formula  space group  case  theory  remark  result
rutile-type TiO2  -  (101) film strained 25% of the way to the lattice of MoO2, space group P21/c  LDA  not checked against measurements  strain energy with respect to the stress-free structure 7.8 meV per formula unit; average biaxial stress (+ tensile, − compressive) 3.9 GPa; imposed in-plane lattice strain via the basal cell edge (+ = tensile) 1.44 %; c-parameter misfit strain imposed on the film plane (+ tensile, − compressive) -1.38 %
C2H2* → 2 CH* on Si-precovered Rh(111) (15.9 Si/nm²)  -  1.01 nm² cell  r2SCAN+rVV10//rev-vdW-DF2  the same calculation in rev-vdW-DF2 missed its lab check on clean surfaces' barriers; the slab's lower magnetic state isn't used; the clean surface's value is doubtful  transition-state energy relative to that on the clean surface, both referenced to the gas phase 1.07 eV
Ca + Ba system (two neutral atoms in free space)  -  lowest electronic state found, head-on collision, by centre-of-mass energy  scalar-relativistic Hartree-Fock  not checked against measurements  minimum interatomic separation R_min in a collision at 3000 eV 0.4227 Å
Ge  Fd-3m  Tl on Ge's site at the extrinsic stacking fault on (111), charge -1  HSE06 on r2SCAN geometries (VASP)  not checked against measurements  segregation energy at the site closest to the fault plane (negative = bound) 0.016 eV; minimum segregation energy among sites near the fault, negative if attractive -0.032 eV